First-principles data

We ran DFT-LDA on hexagonal SiC (P6̄m2) and found that its me* is 0.34 m0. In experiments on SiC (α, P63mc), the electron mass is 0.6 m_e (averaged effective mass).

We ran r2SCAN meta-GGA on AlHf2VO8 (I-4) and found that its me* is 3.04 m0.

When trigonal KMgNiO₆I (P312) ((0001) biaxial strain, ε = +3.6%) is calculated with DFT (PBEsol), the me* is 0.72 m0.

When monoclinic LaBi₃O₈ (Cm) ((100) biaxial strain, ε = +1.5%) is calculated with DFT (PBEsol), the me* is 1.79 m0.

We ran TASK on CaHgGeSe3 (P-6) and found that its me* is 1.63 m0.

We ran DFT (PBE) on monoclinic ZrO2 (P21/c) (-1.5% biaxial strain in the (010) plane) and found that its me* is 1.28 m0.

We ran PBEsol+D3 on Al2SeS (P-6m2) and found that its me* is 0.78 m0.

We ran DFT (PBE) on GeSiO4 (Cmmm) and found that its me* is 0.34 m0.

We ran DFT (PBE) on monoclinic InGaS₃ (C2/m) (remark: doubtful: the gap is so narrow that the bands may be inverted) and found that its me* is 0.09 m0.

When rhombohedral MgZn₂O₃ (R3) ((0001) biaxial strain, ε = +2.4%) is calculated with DFT (PBEsol), the me* is 0.21 m0.

When tetragonal La₂PbS₄ (I4̄2d) (-1.5% strain applied along the [110] axis) is calculated with DFT (PBE) (remark: doubtful), the me* is 0.54 m0.

When rhombohedral MgZnHf₂O₆ (R3) ((0001) biaxial strain, ε = -2.4%) is calculated with GLLB-SC, the me* is 0.49 m0.